First-principles data

NiPd4Co3 (space group Pmm2) (+1% uniaxial strain along [010]) was studied in GGA-PBEsol, where its mean atomic volume equals 13 Å³ per atom.